Calculated properties

With transition-state theory on ωB97M-V//r2SCAN+rVV10 with a CCSD(T) cluster correction, we obtain for the etch step (*Si)3SiH + HCl(g) → (*Si)3SiCl + H2(g) (HCl replacing H) on Si(111) with one H on each top Si atom (1.15 nm² cell) (remark: r2SCAN+rVV10 missed its lab check on barriers) a log10 of the reaction rate per free site (s⁻¹) from the gas at 1 Torr and 25 °C of -22.2, a log10 of the reaction rate per free site (s⁻¹) from the gas at 1 Torr and 250 °C of -11.3, a log10 of the reaction rate per free site (s⁻¹) from the gas at 1 Torr and 600 °C of -5.4 and a log10 k (k in s⁻¹) at 25 °C, starting from the adsorbed state of -15.0.
Calculations on the reaction H2O(g) → OH* + H* (dissociative adsorption; OH goes to the Si atom and H to the Ge atom) at neighbouring atoms of two dimers in one row (bare Si and bare Ge) on clean Si(001)-(2×1) surface (2.36 nm² cell) with transition-state theory on r2SCAN+rVV10 (remark: this method missed its lab check on barriers; the path was followed in a higher electronic state) yield a log10 of the reaction rate per free site in s⁻¹ from the gas at 1 Torr and 600 °C of 4.8, a log10 of the reaction rate per free site in s⁻¹ from the gas at 1 Torr and 800 °C of 4.4 and a log10 of the reaction rate per free site in s⁻¹ from the gas at 1 Torr and 1000 °C of 4.1.
With transition-state theory on r2SCAN+rVV10, we obtain for the reaction O-TaCl4* + SiH4 → O-TaHCl3* + SiH3Cl (ligand swap with a co-reactant; following O-H* + TaCl5 → O-TaCl4* + HCl; the grafted Ta is bonded to one O and one OH of the surface) on SiO2(101) surface (α-cristobalite) bearing 4.9 OH/nm² as single silanols (1.63 nm² cell) (remark: not checked against measurements) a log10 of the reaction rate per free site in s⁻¹ from the gas at 1 Torr and 100 °C of -7.9, a log10 of the reaction rate per free site in s⁻¹ from the gas at 1 Torr and 200 °C of -5.5, a log10 of the reaction rate per free site in s⁻¹ from the gas at 1 Torr and 300 °C of -4.0, a log10 of the reaction rate per free site in s⁻¹ from the gas at 1 Torr and 400 °C of -2.8, a log10 k (s⁻¹) for barrier crossing from the adsorbed state, 100 °C of -2.2 and a log10 k (s⁻¹) for barrier crossing from the adsorbed state, 200 °C of 0.8.